First-principles data

Calculations on a freestanding sheet of monoclinic CoTeI (space group C2/m, no. 12) (1 layer) with r²SCAN+rVV10 yield a cleavage energy Ecl of 0.3 J m-2.
Calculations on Sc(Hf) in full-Heusler HfNi2Sn (space group Fm-3m, no. 225) (1 in 8) with MS0 yield a N(E) within ~0.4 eV of EF of 0.510 states/eV per atom.
With HSEsol, we obtain for tetragonal Co3Pt5 (space group P4/mmm, no. 123) a theoretical band gap Eg of 0.0 eV.
With DFT-HSE06, we obtain for a neutral Y-on-Mg antisite (4-fold site) in Mg4YCu2 (space group R-3m) (28-atom cell, from the pure elements) (remark: doubtful: it includes the strain energy of another functional's geometry) an E_form of 0.7 eV.
With DFT-r2SCAN, we obtain for the (010) surface of IrN2 (space group P21/c) (9.8 Å film) a work function φ of 4.8 eV.
Calculations on the orthorhombic Zr2BN (001) surface (space group Cmcm, no. 63) (8.0 Å film) with DFT-HSE06 yield a work function φ of 3.1 eV.
Calculations on the double perovskite La2NiRuO6 (010) surface (11.3 Å film) with DFT-PBEsol (remark: doubtful) yield a surface energy of 1.2 J m-2.
Calculations on Ca(In) in Cu3Au-type Pt3In (1 in 8) with rMS-RPBEl (remark: doubtful: it includes the strain energy of another functional's geometry) yield a substitution energy E_sub of -0.3 eV.
Calculations on F(i)^{×} in trigonal RbMgIrCl6 (space group P312, no. 149) (27-atom cell) with DFT-r2SCAN yield a total magnetization of the cell of 1 μB and a largest local magnetic moment (spin contribution) of 0.282 μB.
Calculations on Pd(Cu) (next to 6 Hf and 3 Zn) in trigonal HfCuZn (space group P31m, no. 157) (1 in 9) with DFT-PBEsol yield a N(E) within ~0.4 eV of EF of 0.608 states/eV per atom.
Calculations on Rh(Cu) in stannite-type Cu2ZnSnSe4 (1 in 8) with r²SCAN+rVV10 (remark: doubtful: the moment doesn't fit the electron count, so bands are partly filled on this k-mesh) yield a total magnetization of the cell of 1.006 μB and a largest local magnetic moment (spin contribution) of 0.582 μB.
Calculations on V(Pb)^{×} in cubic PbTe2 (space group Pa-3, no. 205) (24-atom cell) with DFT-r2SCAN yield a theoretical largest gap near EF of 0.409 eV and a theoretical E_LUMO − E_HOMO of 0.000 eV.
Calculations on hexagonal CoWP2 (space group P6_3/mmc, no. 194) with DFT-PBEsol yield a N(E) within ~0.4 eV of EF of 0.402 states/eV per atom.
With DFT-PBEsol, we obtain for the (11-20) surface of Cd4ZnS4Te (space group R3m) (4.1 Å film) a surface energy of 0.3 J m-2.
Calculations on the tetragonal TaNiGa (100) surface (space group I4mm, no. 107) (11.4 Å film) with DFT-r2SCAN yield an average nearest-neighbor distance ⟨dNN⟩ of 2.492 angstrom, a slab thickness d between the centres of the outermost atoms of 9.900 angstrom and a shortest interatomic distance of 2.401 angstrom.
Calculations on the tetragonal Co2Pt3Cu (101) surface (space group P4/mmm, no. 123) (7.8 Å film) with DFT-HSE06 (remark: doubtful: it includes the strain energy of another functional's geometry) yield a surface energy of 1.8 J m-2.
Calculations on Mo(Pt)^{×} in cubic MoCr4Pt (space group F-43m, no. 216) (24-atom cell) with DFT-r2SCAN yield a N(E) within ~0.4 eV of EF of 0.950 states/eV per atom.
With DFT-r2SCAN, we obtain for O substituting for N (4-fold site) in Li4Ca3Si2N6 (space group C2/m) (1 in 12) a cell length a of 5.896 angstrom, a lattice constant b of 9.686 angstrom, a cell parameter along the c axis of 5.900 angstrom, an average distance from the impurity site to the 2 nearest atoms of 1.814 angstrom and a ΔV/V (per-atom volumes) of 1.149 %.
With DFT-HSE06, we obtain for In(Ga) (site 2 of 2) in β-Ga2Se3 (space group Cc, no. 9) (1 in 12) (remark: doubtful: it includes the strain energy of another functional's geometry) a substitution energy E_sub of 0.2 eV.
With DFT-r2SCAN, we obtain for the (110) surface of V2RhPt3 (space group Pmm2) (4.4 Å film) an average nearest-neighbor distance ⟨dNN⟩ of 2.466 angstrom, a slab thickness d between the centres of the outermost atoms of 2.187 angstrom and a shortest interatomic distance of 2.375 angstrom.
With B1WC, we obtain for H(i)^{×} in trigonal CsGeO6I (space group P312, no. 149) (27-atom cell) a theoretical largest gap near EF of 1.678 eV, a theoretical E_LUMO − E_HOMO of 1.462 eV, a total magnetization of the cell of 1 μB and a largest local magnetic moment (spin contribution) of 0.189 μB.
With PBEsol+DMFT, we obtain for MnCoPdAu6 (space group Cm) a largest long-lived d-shell local moment in the paramagnetic state of 4.010 μB and a maximum short-time (τ = 0) d-shell moment of 4.087 μB.
With r²SCAN+D3(BJ), we obtain for monoclinic Ga6Se5S (space group Cm, no. 8) a V/N of 24 Å³ per atom.
Calculations on a neutral Se-on-Te antisite (site 5 of 6) in BiSb5Se3Te6 (space group P3m1) (45-atom cell) with CAM-B3LYP yield a theoretical largest gap near EF of 2.932 eV and a theoretical E_LUMO − E_HOMO of 2.932 eV.